Computed values

optB88-vdW on rev-vdW-DF2 geometries predicts that an ordered monolayer of the thiol C6H6S (R-SH → RS* + ½ H2, R = phenyl) on pristine (100) facet of Cu (3.94 molecules per nm², 2 per cell) (remark: this kind of calculation missed its lab check; without the metal adatoms that real thiolates bind; such changes were mostly too negative; noisy by about 0.05 eV) has a work function shift relative to the uncoated surface of -1.39 eV.